InAt in Fm-3m was studied in LAK, where its m_e* equals 0.25 m₀.
CsLiZrF6 in P312 was studied in GGA-PBEsol, where its volume per atom equals 18.4 Å3/atom.
Ti4PtNiAl6 in Imm2 was studied in r²SCAN, where its volume per atom equals 15.0 Å3/atom.
PtN2O2 in R-3m was studied in r²SCAN+D3(BJ) (remark: doubtful), where its orientationally averaged effective hole mass (harmonic average) equals 3.627 m₀.